DFT results

At the rVV10 level, Ir3PtCu4 in P4/mmm (on the lattice of Ir3PtAl4) shows a calculated energy gap of 0.00 eV.
At the PBEsol level, Mg2CdZnSe2S2 in C2 shows a calculated energy gap of 1.89 eV.